DFT results

[r2SCAN with HSE06 band edges] CoSn2/InAlAs2(001) Schottky contact (remark: this method failed its lab check): n-type barrier height = 0.62 eV, p-type barrier height = 0.74 eV
[r2SCAN with HSE06 band edges] Er/Ga2AsSb(110) Schottky contact (remark: this method failed a lab check: a barrier's change between two contacts on one III–V crystal; this method failed a lab check: a barrier's change between two nitrides or other such compounds on Si or Ge; 4f levels left out): n-type barrier height = 0.05 eV, p-type barrier height = 0.37 eV